DFT results

Task: estimate the r²SCAN+rVV10 result for TmYH2Br4 [P-6m2].
Answer: Tm–H nearest-neighbor distance 2.18 angstrom, Y–H nearest-neighbor distance 2.18 angstrom, Tm–Br nearest-neighbor distance 2.88 angstrom and Y–Br nearest-neighbor distance 2.91 angstrom

Q: What does r²SCAN give for CuSc6Se5 [C2/m]?
A: The optical reflectivity R at 450 nm is 29 %, the optical reflectivity R at 550 nm is 30 %, the optical reflectivity R at 633 nm is 38 % and the optical reflectivity R at 650 nm is 40 %.

Task: estimate the r²SCAN result for Y2Ir3Zn [R-3m].
Answer: Vzz(Y) 0.05 ×10²¹ V/m², EFG asymmetry parameter η at the Y site 0.00, Vzz(Zn) -6.87 ×10²¹ V/m², EFG asymmetry parameter η at the Zn site 0.00, abs(CQ) for Zn 20.3 MHz and highest pure quadrupole resonance frequency of zinc 6.08 MHz

Q: What does r²SCAN give for Co8Al [I4/mmm]?
A: The formation enthalpy is -0.07 eV per atom.

Q: What does r²SCAN give for Ba3Cu2Ge4 [C2/m]?
A: The elastic modulus c44 is 31.0 GPa, the elastic modulus c55 is 34.0 GPa, the elastic modulus c66 is 31.9 GPa, the elastic modulus c15 is -1.0 GPa, the elastic modulus c25 is -5.9 GPa and the elastic modulus c35 is -5.5 GPa.

Q: What does r²SCAN give for YFeGa2 [Cmmm]?
A: The density of states at the Fermi level is 0.46 per eV per atom.

Q: What does r²SCAN give for Sr4RhAg2 [C2/m]?
A: The elastic modulus c11 is 44.4 GPa, the elastic modulus c12 is 25.3 GPa, the elastic modulus c13 is 16.0 GPa, the elastic modulus c22 is 46.5 GPa, the elastic modulus c23 is 22.4 GPa and the elastic modulus c33 is 32.4 GPa.

Task: estimate the r²SCAN+rVV10 result for La2FeC [Immm].
Answer: calculated E_gap 0.00 eV

Task: estimate the r²SCAN result for La6ScMg5 [Cmmm].
Answer: (ρλ)_max (worst transport axis) 25.1 ×10⁻¹⁶ Ω m²

Task: estimate the r²SCAN result for MoMn3Pd12 [P4/mmm].
Answer: saturation magnetisation μ_0M_s 0.72 T and spin polarization at the Fermi level -16 %

Task: estimate the r²SCAN result for NbAuAl [I4mm].
Answer: optical reflectivity R at 450 nm 57 %, optical reflectivity R at 550 nm 51 %, optical reflectivity R at 633 nm 55 % and optical reflectivity R at 650 nm 56 %

Task: estimate the r²SCAN result for Zn3InGa3 [P6_3/mmc].
Answer: Bader volume averaged over Zn sites 16.4 Å^3, Bader volume averaged over In sites 22.1 Å^3 and Bader volume averaged over Ga sites 18.6 Å^3